DFT results

[r2SCAN+rVV10] α-cristobalite SiO2(101) with 4.9 single silanols per nm², band of the antisymmetric C-H stretch of CH2 bonded to two C (2 modes per cell) at the reacting site after the step O-H* + SiMe3(NC4H8) → O-SiMe2(NC4H8)* + CH4, 1.6 nm² cell (remark: the product may have lower forms): mean bond distance of the stretching bonds = 1.091 Å, longitudinal interatomic force constant (Cartesian IFC) of the bond = 30.2 eV/Å²
[r2SCAN+rVV10] β-Si3N4(0001) covered with NH2 (6.0 nm⁻²) and NH (6.0 nm⁻²), band of the Hf-N stretch of N bonded to two C and Hf (mixed with the rock of CH3 bonded to N; one mode per cell) at the reacting site after the step N-H* + Hf(NMe2)4 → N-Hf(NMe2)3* + HNMe2, cell area 1.5 nm² (remark: the product may have lower forms): mean bond distance of the stretching bonds = 2.058 Å, longitudinal interatomic force constant (Cartesian IFC) of the bond = 15.4 eV/Å²